| Formula | Space group | Case | Method | Remark | Result |
|---|---|---|---|---|---|
| C_Cu in CuAl2(001) (θ phase, Al-terminated, site depth 1.0 Å) | - | C relaxes off the site | BEEF-vdW on rescaled rev-vdW-DF2 geometries | the same calculation in rev-vdW-DF2 missed its lab check on pure metals | ΔE for host + CH4(g) → host with C in place of one Cu + 2 H2(g) + Cu(s) 2.43 eV; impurity segregation energy, E(this site) − E(same site type 3.5 Å deep) -1.11 eV |
| Cl-covered Si(110) | - | reaction SiH4(g) + Cl* → H* + SiH3Cl(g) (exchange with a surface group; the two bonds swap partners) at a surface Si atom, 1.25 nm² cell | r2SCAN+rVV10 | not checked against measurements; includes the strain of a crowded layer | activation energy from the adsorbed state 2.31 eV; apparent barrier referenced to separated reactants 2.15 eV; reverse activation energy from the adsorbed products 2.85 eV; effective energy barrier including the desorption step (largest climb from any state to any later state) 2.31 eV |
| alpha-cristobalite SiO2 (101) surface, single silanol coverage 4.9 /nm² | - | reaction O-SiH(NMe2)2* + H → O-SiH(NMe2)(NMeCH2)* + H2 (hydrogen abstraction by a radical; following O-H* + SiH(NMe2)3 → O-SiH(NMe2)2* + HNMe2; the grafted Si is bonded to one O of the surface), 1.63 nm² cell | ωB97M-V//r2SCAN+rVV10 | not checked against measurements | adsorption energy before reaction (negative if bound) 0.11 eV; net reaction energy including product desorption, from separated reactants to separated products -0.34 eV; energy change from the separated reactants to the separated products, at the energetically preferred site found -0.50 eV; energy change from separated reactants to products still adsorbed on the surface -0.39 eV; energy required to desorb the gaseous product 0.04 eV |
| the aqueous reaction H2O + Si(GeH3)2(OSiH3)2 → Si(OH)(GeH3)(OSiH3)2 + GeH4 | - | undissociated molecules at 1 mol/L in pure water, no explicit solvent | r2SCAN-D4/SMD//B3LYP-D4 | checked against only a few measurements | ΔG_rxn at 25 °C -108.9 kJ mol⁻¹ |
| H2(ads) on C2H5-precovered Ru(0001) with a C2H5 areal density of 3.9 × 10^14 cm⁻² | - | 1.02 nm² cell | rev-vdW-DF2 | this method missed its lab check on clean surfaces; an adsorbed state may be short-lived | E_ads (negative if bound) -0.46 eV |
| amorphous Ga-Zn oxide (Ga:Zn = 1:2) | - | Ga atom (bonded to 4 O; 3.93 Å from the defect) at an O vacancy holding two H (charge 0; as two H on metals; the missing O was bonded to 1 Ga and 3 Zn; nearest metals Zn at 1.6 Å, Ga at 1.9 Å, Zn at 1.9 Å, Zn at 3.0 Å and Zn at 3.2 Å) | DFT-r2SCAN | not checked against measurements; a learned potential made the glass; with the core hole its sign may differ | Ga 1s binding energy shift without final-state effects, relative to the Ga average in the defect-free film 0.05 eV; initial-state contribution to the Ga 1s binding energy shift, referenced to the same atom with no defect present 0.10 eV |
| the aqueous cleavage of the Si-O bond of Si(OH)-O at a corner of the cage Si4O6, whose other corners bear H (a cluster model of SiO2) by F⁻ | - | 3 further explicit waters, etchant at 1 mol/L, associative path | r2SCAN-D4/SMD//B3LYP-D4 | this method missed its lab check | ΔG of the reactant complex vs. separated reactants (25 °C) 4.3 kJ mol⁻¹; Gibbs free energy of the first transition state (Si-F bond formation) relative to the separated reactants at 25 °C 27.8 kJ mol⁻¹; Gibbs free energy of the intermediate (adduct) relative to the separated reactants at 25 °C -4.5 kJ mol⁻¹; G(TS2) − G(separated reactants) for the Si–O bond-breaking step at 25 °C -1.9 kJ mol⁻¹; ΔG of the product complex vs. separated reactants (25 °C) -66.2 kJ mol⁻¹ |
| interstitial W in amorphous Ta2N | - | relaxed from the largest voids, mean over sites | PBEsol on r2SCAN geometries | not checked against measurements; a learned potential made the glass; the glass settled further at some sites | incorporation energy with respect to bulk W 0.34 eV |
| step HCOOH* + Cl* → HCOO* + HCl* on Rh(111) with a preadsorbed Cl coverage of 6.0 nm⁻² | - | 1.01 nm² cell | r2SCAN+rVV10//rev-vdW-DF2 | not checked against measurements; the slab's lower magnetic state isn't used | reaction energy E_rxn, non-interacting separate adsorbates 0.42 eV |
| bare, unpassivated (10-10) AlN | - | C atom (in CH3; bonded to 3 H, and to Al of the surface; one of 2 alike) of reacted InMe3 (split into CH3In (on N) and 2 × CH3 (on Al)), coverage 1.08 per nm² | PBEsol ΔSCF on r2SCAN+rVV10 geometries | not checked against measurements; other products may be lower | chemical shift ΔEb of the C 1s core level relative to C with 3 H and one In as bonded neighbours in an isolated In(CH3)3 molecule -1.20 eV |
| Mo | Im-3m | free-standing 1.1 nm thick (100) film, 7 atomic layers, with 10.1 N atoms/nm² adsorbed in an ordered layer on the top face | DFT-r2SCAN | magnetic here, unlike the bulk, perhaps spuriously | optimized spacing between layers 1 and 2, counted from the top surface 1.788 Å; optimized spacing between layers 2 and 3, counted from the top surface 1.528 Å; optimized spacing between layers 3 and 4, counted from the top surface 1.603 Å |
| AlCo | Pm-3m | interstitial C atom (C_i), most stable site, C next to 2 Co and 4 Al, C taken from diamond | RPBE on rescaled r2SCAN geometries | not checked against measurements; run without spin, though r2SCAN would give the crystal moments | solution energy without ZPE correction 3.30 eV |